First-principles data

Crystal	Space group	Case	Method	Formation energy with Fermi level at valence band top (charge +3) [eV]	Formation energy with Fermi level at valence band top (charge +2) [eV]	Formation energy with Fermi level at valence band top (charge +1) [eV]	Formation energy with Fermi level at valence band top (charge 0) [eV]	Formation energy with Fermi level at valence band top (charge -1) [eV]	Formation energy with Fermi level at valence band top (charge -2) [eV]
Zn4O(AsO4)2	P21/c	Zn vacancy, site 4e at 0.29 0.74 0.96, in the growth that favours it most	r²SCAN with HSE06 band edges	2.41	2.86	4.26	4.17	5.03	6.68